Within DD-PBE0 on HSE06 geometries, the Co<sub>Ga</sub> defect in cubic gallium arsenide (charge -1, spin 3/2, about Td symmetry, nucleus: As with 4 Ga at 2.45 to 2.46 Å, 6.18 Å from the atom with the most spin, mean of 12 alike) is found to have a quadrupole coupling eQVzz/h of ⁷⁵As of -6.29 MHz and a net spin on the atom (in its Voronoi cell) of 0.011 electrons. Within r2SCAN molecular dynamics, a primary Sb recoil in aluminum antimonide (AlSb) in F-43m (E<sub>PKA</sub> = 17.2 eV, one run, T = 0 K, 144 atoms, CN = 4 (Al), initial velocity along [-0.2 -1 -0.57], 29° off the PKA→bonded neighbor vector, impact parameter b = 1.3 Å to Al 2.3 Å ahead) is found to have a number of vacant Al sites left of 1, a number of vacant Sb sites left of 0.00, a number of atoms left out of place (interstitial, shifted or on another element's site) of 1, a number of atoms that took a like atom's site of 0.00 and a final distance of the struck atom from its site of 0.3 Å. Within HSE06, a Hf atom (bonded to 6 O at 2.01 to 2.31 Å and 2 F at 2.24 to 2.52 Å; bonded to the added F; 0.2 Å into the amorphous HfO2 from the interface) at an O vacancy with added 2 F (charge 0; 1.4 Å into the amorphous HfO2 from the interface) in a stack of amorphous InGa<sub>3</sub>Zn<sub>2</sub>O<sub>8</sub> capped with amorphous HfO<sub>2</sub> (remark: one small model of the interface; includes a wider rearrangement of the stack) is found to have an intrinsic-atomic-orbital (IAO) charge of Hf (ground state) of 1.54 e. Within r2SCAN, interstitial S (S<sub>i</sub>) diffusion in magnesium oxide (MgO) in Fm-3m (path: the lowest for long-range travel within one plane, charge +2) (remark: a rival form or path lies close; not checked against measurements) is found to have a migration volume (positive if pressure raises the barrier) of -2.2 Å³, a slope of the migration barrier with tensile biaxial strain in the (001) plane (minimum over orientations) of -115 meV/%, a slope of the migration barrier with tensile biaxial strain in the (001) plane (maximum over orientations) of 106 meV/%, a slope of the migration barrier with tensile strain under uniaxial stress along [110] (minimum over orientations) of -86 meV/% and a slope of the migration barrier with tensile strain under uniaxial stress along [110] (maximum over orientations) of 116 meV/%. Within r2SCAN+rVV10, the reaction SiH3(g) + H* → SiH4(g) (abstraction by a radical) at a surface C atom on H-covered diamond(111) (0.88 nm² cell) is found to have a zero-point correction to the activation barrier (from the adsorbed state) of -0.16 eV, a zero-point correction to the transition-state energy (relative to the separated reactants) of -0.13 eV, a zero-point correction to the adsorption energy before reaction of 0.02 eV and a zero-point correction to the reaction energy (from the separated reactants to the separated products) of -0.07 eV. Fe diffusing by the vacancy mechanism in N<sub>3</sub>Nb<sub>4</sub> in I4/mmm (replacing niobium, with a niobium-site vacancy as its partner) was studied in r2SCAN, where its Bader charge of Fe (at the transition state) equals 0.68 e, its magnetic moment of Fe (at the transition state) equals 3.04 μB, its relaxation volume (at the transition state) equals -3.8 Å³, its shortest Fe-N distance (at the transition state) equals 2.18 Å and its shortest Fe-Nb distance (at the transition state) equals 2.79 Å. Sn_Al at an (a+c)-type threading mixed dislocation in aluminum nitride (AlN) in P6<sub>3</sub>mc (b = 1/3⟨11-23⟩, line direction [0001], slip plane (1-100), lowest-energy core found, one defect every 10.0 Å along the line) was studied in r2SCAN, where its distance from Sn to its nearest atom (at the core, charge -1) equals 2.16 Å, its Löwdin charge of Sn (at the core, charge -1) equals 1.03 e, its distance of its best site from the core's centre (charge -1) equals 3.7 Å and its excess Voronoi volume of its best site in the clean core (charge -1) equals 15.1 %. the Ir/o-Hf<sub>0.5</sub>Zr<sub>0.5</sub>O<sub>2</sub>/Ir stack in short circuit ((001)-oriented Pca2_1 film, (111)-oriented metal) (8 cation layers thick, ordered alloy, fcc Ir strained to match the film, abrupt interfaces, single domain, polarization relative to cubic fluorite) was studied in RPBE on r2SCAN+rVV10 geometries (remark: the same calculation in r2SCAN+rVV10 missed its lab check; the electrode is strained by up to 6.7%; includes any change in the interface's bonding), where its change in the electron barrier on polarization switching (pointing away from the electrode minus toward it) equals -0.45 eV. CH<sub>3</sub>C(CH<sub>2</sub>)CH<sub>3</sub>* on Al-terminated θ-CuAl<sub>2</sub>(001) with 8.2 N* per nm² already present (cell cross-section 1.46 nm^2) was studied in RPBE//rev-vdW-DF2 (remark: the same calculation in rev-vdW-DF2 missed its lab check on clean surfaces; the surface itself rearranges; the layer rearranges into a higher form than its reference, and a lower one may exist; the layer has a lower arrangement that the search missed; the search may have missed a lower arrangement of the layer; may include a further rebuilding of the surface), where its adsorption energy (negative if bound) equals -0.26 eV and its change in adsorption energy from the clean surface (positive if weaker) equals -0.15 eV. Within PBEsol, the band of the Si-O stretch of O bonded to two Al and Si (one mode per cell) at the reacting site after the step O-H* + O-SiMe2(NMe2)* → (O)2SiMe2* + HNMe2 (earlier: SiMe2(NMe2)2 binds at O-H and loses NMe2 as HNMe2) on hydroxylated α-Al2O3(0001), with 15.3 bridging OH per nm² (1.4 nm² cell) (remark: the product may have lower forms) is found to have a mean length of the stretching bonds of 1.660 Å. An ordered monolayer of the aminosilane C16H34F3NSi (O-H* + R-SiMe2(NMe2) → O-SiMe2R* + HNMe2, R = 12,12,12-trifluorododecyl) on hexagonal 4H-SiC(0001) with one OH per top-layer Si (2.04 molecules/nm², 1 per cell) was studied in rev-vdW-DF2 (remark: not checked against measurements; on the hexagonally stacked one of this polytype's two terraces; the reference surface relaxed to a lower form), where its reaction energy per molecule (from the uncoated surface and the gas, negative if favourable) equals -1.02 eV and its reaction energy per area (from the uncoated surface and the gas, negative if favourable) equals -2.1 eV/nm². P on Si's site with added H near the interface of HfO2/SiO2 on Si(001) (d = 2.1 Å into Si, interface 1: upper Si(001)/SiO<sub>2</sub>) was studied in HSE06 (remark: one site in one model; one charge is only metastable; includes a wider rearrangement of the stack; this method missed its lab check), where its transition level above valence band of Si (+2/+1) equals 1.22 eV, its transition level above valence band of Si (+2/0) equals -0.14 eV and its transition level above valence band of Si (+1/0) equals -1.50 eV. Within HSE06, Pd on Mg's site in Mg3CdTe4 in P-43m (an ordered alloy) is found to have an emission width at 300 K (electron capture at charge 0) of 0.26 eV. Within rev-vdW-DF2//r2SCAN+rVV10, the reaction S(g) → S(surface) on Rh(111) + 1.3 S/nm² (adsorbed on the bare surface) (0.75 nm^2 surface supercell) (remark: r2SCAN+rVV10 missed its lab check; r2SCAN+rVV10's magnetism here may be an artefact) is found to have a mean reaction energy (from zero up to this coverage) of -5.62 eV. Interstitial Ag in IrSi in Pnma was studied in optB86b-vdW on r2SCAN geometries (remark: not checked against measurements; it pushes an atom of Ir off its site), where its solution energy (against bulk Ag) equals 2.68 eV. Within r2SCAN, a Ge dangling bond (backed by three Ge) with added OH near the interface of HfO2 on Ge(001) (0.6 Å into the Ge from interface 2, the lower (001) face of Ge against HfO2) (remark: one site in one model; one charge is only metastable; a lower structure may be missing; the passivant also bonds to other atoms; the passivant doesn't stay bonded at the defect; the defect moves or rebonds away from this site; a nearby site is lower; a lower state of another sort isn't counted; its depth differs with its charge; the same calculation in HSE06 missed its lab check) is found to have a transition level above valence band of Ge (0/-2) of 0.92 eV. A surface Cu atom (bonded to 9 Cu, and to C and Co of the adsorbate; 0.1 Å above the adsorbate-free surface's top heavy atom; one of 2 alike) beside the adsorbed product of the step CCTBA → CO* + C11H10Co2O5* (CCTBA dissociates at its Co-C bond) on clean Cu(111) (adsorbate coverage of 1.14 per nm²) was studied in r2SCAN ΔSCF on r2SCAN+rVV10 geometries (remark: its lab check passed, but had no case like this; the product may have lower forms), where its core-level Cu 2p3/2 binding energy (from the Fermi level, calibrated to one measured line) equals 932.83 eV, its core-level Cu 2p3/2 binding-energy shift (relative to the substrate's own line) equals 0.03 eV, its initial-state part of the Cu 2p3/2 shift (relative to the substrate's own line) equals 0.05 eV and its final-state (screening) part of the Cu 2p3/2 shift (relative to the substrate's own line) equals -0.02 eV. Within r2SCAN, zinc blende ZnS with Cd on 41.7% of the cation sites (stress-free, one quasi-random Zn28Cd20S48 cell) (remark: not checked against measurements) is found to have a lattice constant a of 5.588 Å. Within PBE0-D3(BJ)//ωB97X-D3(BJ), gaseous TiF3(NH3) (name: amminetrifluorotitanium) (remark: not checked against measurements; this method's vertical and adiabatic electronic energies are in an impossible order, so at least one is poor) is found to have a vertical electron affinity of 0.22 eV. Within CCSD(T)//PBE0-D3(BJ), the gas-phase reaction HfCl3(O2CH) → HfCl3 + O2CH (remark: not checked against measurements; a large T1 diagnostic; the program warned about an electronic state) is found to have a bond dissociation enthalpy at 298 K of 551.8 kJ/mol. Within RPBE//r2SCAN+rVV10, the reaction W(CO)6 → W(CO)5* + CO* (dissociative adsorption) on clean Al(111) (periodic surface cell, 1.10 nm²) (remark: not checked against measurements) is found to have an adsorption energy before reaction (negative if bound) of 0.19 eV, a reaction energy (from the separated reactants to the product) of 1.44 eV and a reaction energy (from the separated reactants to the product, at the best site found) of 0.66 eV. Within PBEsol, the band of the Al-O stretch of OH bonded to Al and Zn (mixed with the Al-O stretch of OH bonded to Al and In; one mode per cell) at the reacting site after the step O-AlCl2* + H2O → O-AlCl(OH)* + HCl (earlier: AlCl3 monomer binds at O-H and loses Cl as HCl) on amorphous InGaZnO<sub>4</sub> with 6.9 OH/nm² (supercell cross-section 1.2 nm²) (remark: one small patch, and a learned potential made the glass; the product may have lower forms) is found to have a mean length of the stretching bonds of 1.798 Å. Interstitial Fe (Fe<sub>i</sub>) diffusion in pentatitanium trisilicide (Ti<sub>5</sub>Si<sub>3</sub>) in P6<sub>3</sub>/mcm was studied in optB86b-vdW on r2SCAN geometries (remark: not checked against measurements), where its migration barrier (along [001]) equals 0.30 eV, its migration barrier (in all three dimensions) equals 2.14 eV and its solution energy at the highest saddle (against bulk Fe) equals 1.09 eV. a perovskite superlattice with BaTiO<sub>3</sub> and CaTiO<sub>3</sub> layered parallel to the (111) plane (alternating 3 and 1 cation planes, zero stress, space group P1) was studied in r2SCAN+rVV10 (remark: not checked against measurements), where its effective coordination number of Ca equals 7.8, its largest displacement of Ca from its ideal site equals 0.46 Å, its mean bond length of Ti equals 1.947 Å, its shortest bond of Ti equals 1.816 Å, its effective coordination number of Ti equals 5.3 and its largest displacement of Ti from its ideal site equals 0.21 Å.